According to r²SCAN on r²SCAN+rVV10 geometries, a C atom (bonded to O and 2 C, and to Rh of the surface; C-O 1.40 Å, C-C 1.44 to 1.50 Å, C-surface Rh 2.12 Å) of intact adsorbed acetylacetone (enol) on uncovered (111) face of rhodium (surface coverage 1.01 nm⁻²) has a Bader charge of C (ground state) of 0.44 e, a Bader charge of C (with the core hole, counting its charge) of -0.59 e and an adsorbate's gain of Bader electrons with the core hole (which overstates the charge transfer) of 0.88.
According to transition-state theory on r²SCAN+rVV10, one HCl molecule in a-SiO2 with OH:Si = 1:6 (Si36O75H6 cell) (at the bottleneck of one simulation cell, within a ring of 10 Si and 10 O, centered 2.24 Å from the nearest atom of the unperturbed glass, shortest contact H···O 2.12 Å) (remark: not checked against measurements; the glass is a bond-switching model; uncertain by an order of magnitude or more; a real film may be far more permeable) has a log10 of the permeability in mol/(m s Pa) (that cell's, dilute gas, 200 °C) of -20.6 and a log10 of the permeability in mol/(m s Pa) (that cell's, dilute gas, 400 °C) of -18.9.
According to DFT-PBEsol, Li-V co-doped wurtzite AlN with 4.17% Li and 4.17% V on the cation sites (zero external stress, single Al44Li2V2N48 SQS cell, concerted ferroelectric switching via layered hexagonal geometry) (remark: not checked against measurements) has a switching barrier of 138.4 meV per formula unit, an energy of the reversed state relative to the start, with the dopants left in place of 4.6 meV per formula unit and a spontaneous polarization (half the charge switched along c) of 132.5 μC/cm².
According to LAK on r²SCAN geometries, a Ga atom (bonded to 4 O; 3.01 Å from the defect) at an O vacancy (charge 0; the missing O was bonded to 1 In and 2 Ga; nearest metals Ga at 1.7 Å, In at 2.0 Å, Ga at 2.1 Å, Ga at 3.0 Å and Zn at 3.3 Å) in InGaZnO4 (amorphous, quench rate = 270 K/ps) (remark: such values missed their lab check; a learned potential made the glass; the sign means little, as η is near 1) has a quadrupole coupling C_Q of ⁷¹Ga of 20.2 MHz.
At the HSE06 ΔSCF level, a Si atom (bonded to 4 Si at 2.35 to 2.37 Å; 7.2 Å into the Si from the Si/SiO2 interface at the channel's upper face) in a stack of ZrO2/SiO2 gate stack on Si(001) (remark: atoms' shifts narrowly missed their lab check; one small model of the interface; the frozen core made Si's shifts 12% too large in test molecules) shows a core-level Si 2p binding-energy shift (relative to the mean line inside the Si) of 0.00 eV.
According to r²SCAN+rVV10, polar orthorhombic (Pca21) HfO2 with Ti on 6.25% of the cation sites ((001) film at -3% biaxial strain, one quasi-random Hf30Ti2O64 cell, single domain, axis 1 the long one and 3 along the polarization as counted from fluorite) (remark: not checked against measurements) has a piezoelectric constant e33 of -0.37 C/m², a piezoelectric constant e31 of -0.80 C/m², a piezoelectric constant e32 of -1.73 C/m², a piezoelectric constant e15 of -0.01 C/m² and a piezoelectric constant e24 of 0.90 C/m².
At the PBEsol (partly with r²SCAN force constants) + T-matrix and Boltzmann transport level, Fe on In's site in bixbyite In2O3 in Ia-3 (S6-symmetric In site, charge +2, 3 unpaired electrons, no free-carrier scattering, 1e20 defects/cm³) (remark: the same calculation in r2SCAN missed its lab check on dopants that give free carriers; the defect's scattering is probably a little low; leaves out scattering by the defect's spin or reorientation; the change in the bonds probably reaches beyond the atoms calculated) shows a lattice thermal conductivity at 300 K (free paths limited by boundaries to 20 nm) of 3.23 W/(m K), a lattice thermal conductivity at 300 K (free paths limited by boundaries to 100 nm) of 5.30 W/(m K) and a lattice thermal conductivity at 300 K (free paths limited by boundaries to 1000 nm) of 8.92 W/(m K).
According to RPBE, an N dangling bond (backed by three Ga) near the interface of Al2O3 on GaN(0001) (1.0 Å into the GaN from interface 2, the N face, (000-1), of GaN against Al2O3, total charge 0, reaction: N• + H2 → N-H + H) (remark: one path at one site in one model; not checked against measurements) has an energy of the final state relative to the neutral dangling bond alone and H2 in the gas of 0.43 eV and a reaction energy from separated reactants to separated products of 0.01 eV.